Formula & Functional & Remark & Vacancy-mediated migration barrier of substitutional Zn on Mo sites along [001], as an Zn–vacancy pair [eV] \\
\hline
zinc migration along a Σ5 [001](210) symmetric tilt grain boundary of bcc-Mo & RPBE & the same calculation in r2SCAN missed its lab check & 2.29 \\